cubic NaAu3HfTe4 (space group #215) by LDA => hole effective mass mh* harmonically averaged over directions 0.342 mₑ
Y2TiNiSi2 (space group P-4m2) by WC => density of states within about 0.2 eV of the Fermi energy 1.104 states/eV per atom, spin polarisation near the Fermi level -7.34 %, highest spin magnetic moment among all atomic sites 0.082 μB
B2 CoFe, uniaxial [001] strain of +1.6% by HSE12s => magnetic moment per atom 2.5 μB/atom; vs experimental value: unstrained CoFe (CsCl type (B2), Pm-3m): saturation moment per atom 2.35 μB (atomically ordered)
tetragonal Ca2Ag (space group #139) by BLYP (remark: doubtful: it includes the strain energy of another functional's geometry) => E − E(I4/mcm) 23.60 meV/atom
Ca2TlGaN2 (space group P4mm) by r²SCAN => V/N 18 A^3/atom
C5H3I2N (space group Fmm2), +1.5% uniaxial strain along [100] by r²SCAN+D3(BJ) => computed direct band gap 3.659 eV
tetragonal CuAuAl2S4 (space group #82), at 2 GPa by r²SCAN => computed band-gap energy 1.8 eV
orthorhombic Lu2S3 (space group #70) by LDA => computed direct band gap 1.230 eV
tetragonal CuIn2SbSe2 (space group #119) by LDA => computed band-gap energy 0.0 eV
triclinic Ag2CuPO4 (space group #1), uniaxial [001] strain of +0.8% by LAK => me* 0.86 mₑ
tetragonal K5PtCuO2 (space group #123) by r²SCAN => elastic stiffness coefficient c44 8.49 GPa, polycrystalline Poisson's ratio ν (Hill average) 0.270, aggregate compressional wave velocity VP 3.637 km s⁻¹, transverse elastic wave velocity in the polycrystal 2.042 km s⁻¹, Debye temperature from elastic constants 220.9 K
Nd2FeCoO6 (space group P4/mmm), at 15 GPa by PBEsol => magnetic moment per atom 0.9 μB/atom